When a freestanding sheet of Mo2 Nb1 S10 W2 (Cm, no. 8) (layer number N = 1) is calculated with rVV10, the electronic DOS in a window of about ±0.2 eV centered on the Fermi energy is 0.289 states/eV per atom.
When Al5 Mo1 Ru6(001) surface (Immm, no. 71) (film thickness 19.0 Å) is calculated with r²SCAN, the electronic DOS in a window of about ±0.2 eV centered on the Fermi energy is 0.514 states/eV per atom.
When orthorhombic SrNbO3(001) surface (film thickness 11.3 Å) is calculated with LDA, the electronic DOS in a window of about ±0.2 eV centered on the Fermi energy is 0.412 states/eV per atom.
When C1 Ge2 Si2 (Imm2, no. 44) is calculated with LDA, the electronic DOS in a window of about ±0.2 eV centered on the Fermi energy is 0.104 states/eV per atom.
We ran PBEsol on Ag2 La2 Si1 Sn1(11-20) surface (P3m1, no. 156) (film thickness 7.0 Å) and found that its electronic DOS in a window of about ±0.2 eV centered on the Fermi energy is 0.684 states/eV per atom.
When a (111)-cut slab of V (approx. thickness 8 Å, W instead of the outermost V) is calculated with rVV10+SOC, the electronic DOS in a window of about ±0.2 eV centered on the Fermi energy is 1.105 states/eV per atom.
We ran mBEEF on a sheet of HfZr2Se3Te3 (Cm) (1 layer) and found that its electronic DOS in a window of about ±0.2 eV centered on the Fermi energy is 0.163 states/eV per atom.
We ran mBEEF on S2 Sc3(0001) surface (R-3c, no. 167) (film thickness 8.8 Å) and found that its electronic DOS in a window of about ±0.2 eV centered on the Fermi energy is 1.078 states/eV per atom.
We ran HSE06 on As2 Ca1 La2(100) surface (P4/mbm, no. 127) (film thickness 8.0 Å) and found that its electronic DOS in a window of about ±0.2 eV centered on the Fermi energy is 0.434 states/eV per atom.
We ran r²SCAN on Ir5 Mg1 W4(110) surface (P4/mmm, no. 123) (film thickness 5.9 Å) (remark: doubtful) and found that its electronic DOS in a window of about ±0.2 eV centered on the Fermi energy is 0.720 states/eV per atom.
We ran PBEsol on Pd2AuZn (Fm-3m) and found that its electronic DOS in a window of about ±0.2 eV centered on the Fermi energy is 0.270 states/eV per atom and its average band velocity magnitude at EF is 7.530 10⁵ m/s.
We ran optB88-vdW on La5 Pt1 Zn4(101) surface (P4/mmm, no. 123) (film thickness 14.5 Å) and found that its electronic DOS in a window of about ±0.2 eV centered on the Fermi energy is 1.011 states/eV per atom.
When the (110) surface of Ti4TaAl5 (P4/mmm) (7.9 Å film) is calculated with EV93, the electronic DOS in a window of about ±0.2 eV centered on the Fermi energy is 0.949 states/eV per atom.
When Ag3 Au3 Mg2(100) surface (Immm, no. 71) (film thickness 9.6 Å) is calculated with r²SCAN+D4 (remark: doubtful), the electronic DOS in a window of about ±0.2 eV centered on the Fermi energy is 0.320 states/eV per atom.
We ran EV93 on the (10-10) surface of TaWCo4 (P-3m1) (12.1 Å film) and found that its electronic DOS in a window of about ±0.2 eV centered on the Fermi energy is 1.394 states/eV per atom.
We ran PBEsol on Pt1 Rh2(001) surface (I4/mmm, no. 139) (film thickness 11.5 Å) and found that its electronic DOS in a window of about ±0.2 eV centered on the Fermi energy is 1.770 states/eV per atom.
When the (100) surface of TaNi5 (C2/m) (11.4 Å film) is calculated with HSE06, the electronic DOS in a window of about ±0.2 eV centered on the Fermi energy is 0.383 states/eV per atom.
We ran r²SCAN on S4 Ta3(0001) surface (P63/m, no. 176) (film thickness 5.0 Å) and found that its electronic DOS in a window of about ±0.2 eV centered on the Fermi energy is 0.414 states/eV per atom.
When the (110) surface of NbMo (Pm-3m) (9.0 Å film) is calculated with WC, the electronic DOS in a window of about ±0.2 eV centered on the Fermi energy is 0.869 states/eV per atom.
We ran HSE12 on N1 Sc6 Sn2(111) surface (Fm-3m, no. 225) (film thickness 10.3 Å) and found that its electronic DOS in a window of about ±0.2 eV centered on the Fermi energy is 0.734 states/eV per atom.
When Au4 Cu3(100) surface (I4/mmm, no. 139) (film thickness 5.8 Å) is calculated with optPBE-vdW (remark: doubtful), the electronic DOS in a window of about ±0.2 eV centered on the Fermi energy is 0.252 states/eV per atom.
When C1 Mg1 Ti2 (P63/mmc, no. 194) is calculated with PBEsol, the electronic DOS in a window of about ±0.2 eV centered on the Fermi energy is 0.763 states/eV per atom, the Hill-averaged shear modulus GH is 36.04 GPa, the polycrystalline Young's modulus (Hill) is 96.73 GPa, the elastic constant C11 is 234.9 GPa, the elastic constant C12 is 74.72 GPa and the elastic constant C13 is 31.45 GPa.
We ran HSE12 on BaMgCu2 (P63/mmc) and found that its electronic DOS in a window of about ±0.2 eV centered on the Fermi energy is 0.475 states/eV per atom.
When In1 Zr2 (P63/mmc, no. 194) is calculated with LDA, the electronic DOS in a window of about ±0.2 eV centered on the Fermi energy is 1.126 states/eV per atom.
When Ga2 Mg1 Zn6 (Immm, no. 71) is calculated with r²SCAN+D3(BJ), the electronic DOS in a window of about ±0.2 eV centered on the Fermi energy is 0.298 states/eV per atom.
When Bi1 Mg5 (R32, no. 155) is calculated with r²SCAN+D3(BJ)-ATM, the electronic DOS in a window of about ±0.2 eV centered on the Fermi energy is 0.454 states/eV per atom.
We ran GAM on Si4 Ti1 V1(001) surface (C2/m, no. 12) (film thickness 21.2 Å) and found that its electronic DOS in a window of about ±0.2 eV centered on the Fermi energy is 0.437 states/eV per atom.
When Ni2 P2 Sc1(100) surface (I4/mmm, no. 139) (film thickness 3.7 Å) is calculated with mTASK, the electronic DOS in a window of about ±0.2 eV centered on the Fermi energy is 0.652 states/eV per atom.
We ran PBEsol on Cu4 Ru1 Y5(110) surface (P4/mmm, no. 123) (film thickness 9.6 Å) and found that its electronic DOS in a window of about ±0.2 eV centered on the Fermi energy is 0.821 states/eV per atom.
We ran r²SCAN on In1 Sn2 Zr1(110) surface (P4/mmm, no. 123) (film thickness 10.9 Å) and found that its electronic DOS in a window of about ±0.2 eV centered on the Fermi energy is 0.532 states/eV per atom.
We ran HISS on Rh2 Y2 Zn1 (Immm, no. 71) and found that its electronic DOS in a window of about ±0.2 eV centered on the Fermi energy is 0.396 states/eV per atom.
We ran PBEsol on Au1 Nb4 (C2/m, no. 12) and found that its electronic DOS in a window of about ±0.2 eV centered on the Fermi energy is 0.903 states/eV per atom, its Hill-averaged shear modulus GH is 58.80 GPa, its polycrystalline Young's modulus (Hill) is 159.7 GPa, its νH is 0.358, its longitudinal wave velocity of the polycrystalline aggregate is 4.931 km/s and its transverse acoustic velocity vT in polycrystalline form is 2.321 km/s.